Computed values

r2SCAN gives an O vacancy with added H near the interface of SiO2 on the polar faces of 4H-SiC (3.1 Å into the amorphous SiO2 from interface 1, the Si face, (0001), of 4H-SiC against SiO2) (remark: one site in one model; a metastable level in HSE06; the passivant doesn't stay bonded at the defect; the same calculation in HSE06 missed its lab check) a transition level above valence band of 4H-SiC (+3/+2) of 0.14 eV.